First-principles data

Compound & Case & Theory & Remark & Equivalent sphere diameter below which it is more stable than the wurtzite (P63mc) phase (at that phase's density) [nm] \\
\hline
Wulff-shaped particle of zinc blende (F-43m) ZnO & with H2O at Δμ = -1.5 eV (relative to the free molecule, 0 K), neglecting all but bulk and surface energies & r2SCAN+rVV10 & this method missed its lab check; rough under about 2 nm & 1.2 \\